bare tungsten(110), reaction [C4H9S]* + MoF6 → F* + [C4H9S]MoF5* at a full inhibitor layer of butanethiol (bound by BuSH → C4H9S* + ½ H2; 6.1 per nm²), 1.48 nm² cell; r²SCAN+rVV10; transition-state Mo–S distance (reacting atoms) 2.44 angstrom; transition-state Mo–F distance (reacting atoms) 2.49 angstrom; transition-state F–W distance (reacting atoms) 2.15 angstrom; transition-state S–W distance (reacting atoms) 3.06 angstrom